Simulation summary

Formula & Space group & Case & Method & Remark & Mean of the two principal surface stresses (tension positive) [N/m] \\
\hline
(001)-oriented Tb3Si2S8I surface & C2/c & outermost layer Si, subsurface S & r2SCAN & 4f levels left out & 0.6 \\
(10-10)-oriented Rh3CaB2 surface & P6/mmm & outermost layer a half layer of CaRh, subsurface B & r2SCAN & - & 2.2 \\
hexagonal Na3P & P63/mmc & (0001) surface, ending in Na over NaP & r2SCAN & - & 0.7 \\
Li2SnS3 & C2/c & (13-3) surface, ending in Li2SnS3 over Li2SnS3 & r2SCAN & - & 0.8 \\
Hf3Sn2S8 & C2/m & (31-1) surface, ending in S over S and Hf & r2SCAN & - & 0.4 \\
L12 Mn3Ir & Pm-3m & (111) surface, ending in Mn3Ir over Mn3Ir & r2SCAN & - & 1.1 \\
(11-20)-oriented GaCdSbSe surface & R3m & outermost layer GaCdSbSe, subsurface GaCdSbSe & r2SCAN+rVV10 & - & 0.4 \\
(100)-oriented GaHf2Sb3 surface & P-4m2 & outermost layer a half layer of HfSb2, subsurface HfGaSb & r2SCAN & - & 1.1 \\
(101)-oriented Cr2La3N6 surface & I4/mmm & outermost layer CrN, subsurface N & r2SCAN & - & 2.3 \\
Mo2Ir3B5 & Imm2 & (010) surface, ending in half a plane of IrB over Ir & r2SCAN & - & 1.4 \\
(100)-oriented ordered CdTe0.5Se0.5 surface & P-4m2 & outermost layer a half layer of CdTe, subsurface CdSe & r2SCAN+rVV10 & - & 0.2 \\
(100)-oriented C4H6ClCuN10 surface & P2/c & outermost layer H, subsurface N & r2SCAN+rVV10 & - & 0.1 \\
YSbF8 & P21/m & (001) surface, ending in half a plane of F over half a plane of F and Sb & r2SCAN & - & 0.4 \\
(100)-oriented CoTiAs surface & Pnma & outermost layer Ti, subsurface Co & r2SCAN & - & -3.4 \\
(0001)-oriented NiAs-type chromium(II) selenide surface & - & outermost layer a half layer of Se, subsurface Cr & r2SCAN & - & 0.5 \\
(011)-oriented SnInAu2 surface & Pmmn & outermost layer In, subsurface 2 Au & r2SCAN & - & 1.4 \\
(110)-oriented magnesium chromate surface & C2/m & outermost layer O, subsurface O and Mg & r2SCAN & - & 1.3 \\
(111)-oriented TaCuBaS4 surface & P21/m & outermost layer CuS, subsurface S and S & r2SCAN+rVV10 & - & 0.3 \\
Sc6SeS5 & C2/m & (10-1) surface, ending in Sc6SeS5 over Sc6SeS5 & r2SCAN & - & 2.4 \\
Cs3MnO3 & P-1 & (011) surface, ending in Cs over Cs and Cs & r2SCAN+U & The ionisation energy lies outside the usual range, so it may be wrong & 0.5 \\
(110)-oriented InAg2Tb surface & Fm-3m & outermost layer InAg2Tb, subsurface InAg2Tb & r2SCAN & - & 1.6 \\
(001)-oriented AlCu surface & C2/m & outermost layer Al, subsurface Cu & r2SCAN & - & 3.1 \\
V5Ge3 & P63/mcm & (10-11) surface, ending in half a plane of V over Ge, V, VGe, V, Ge, 2 V and Ge & r2SCAN & - & 0.6 \\
(21-30)-oriented wurtzite mercury selenide surface & P63mc & outermost layer HgSe, subsurface HgSe & r2SCAN+rVV10 & - & 0.3 \\